Simulation summary

clean GaN(101̄0) surface, surface N atom (bonded to 3 Ga, and to Si of the adsorbate; 0.2 Å above the adsorbate-free surface's top heavy atom) beside reacted SiHCl3 (split into Cl2HSi (on Ga and N) and Cl (on Ga)), adsorbate coverage of 1.01 per nm² by r²SCAN+rVV10 (remark: other products may be lower) → N-Ga bond length (min) 2.01 Å, maximum bond distance r_max(N–Ga) 2.02 Å, bond length between surface N and adsorbate Si 1.72 Å